DFT results

crystal; case; method; remark; result
a Ge dangling bond (backed by two Si and one Ge) near the interface of SiO2 on relaxed Si0.5Ge0.5(001); 1.4 Å into the Si0.5Ge0.5 from interface 1; TASK; "one site in one model; the same calculation in HSE06 failed its lab check on Si and SiC"; (0/-1) charge transition level above the VBM of Si0.5Ge0.5 0.51 eV
silicon dangling bond backed by one germanium, one oxygen and one silicon atom near the interface of HfO2/SiO2 on Si0.5Ge0.5(001) strained to the silicon lattice; 0.4 Å inside Si0.5Ge0.5 from its lower (001) interface with SiO2 (interface 4); HSE06; "one site in one model; one charge is only metastable; this method failed its lab check on Si and SiC"; "(+1/0) charge transition level above the VBM of Si0.5Ge0.5 -0.17 eV; conduction band minimum of Si0.5Ge0.5 minus the (+1/0) charge transition level 0.90 eV; (+1/0) charge transition level above the VBM of amorphous HfO2 3.57 eV; E_c − E(+1/0), amorphous HfO2 1.99 eV; (+1/0) charge transition level above the VBM of amorphous SiO2 4.12 eV; E_c − E(+1/0), amorphous SiO2 3.35 eV"
interstitial H near the interface of Si0.5Ge0.5 strained to Si(001); 8.1 Å from interface 1 toward the Si0.5Ge0.5 bulk, bonded to 1 Ge and 1 Si when q = +1, to 1 Si when q = -1; HISS; "one site in one model; a metastable level in HSE06; the same calculation in HSE06 missed its lab check"; "(+1/0) charge transition level above the VBM of Si0.5Ge0.5 0.86 eV; (0/-1) charge transition level above the VBM of Si0.5Ge0.5 0.11 eV"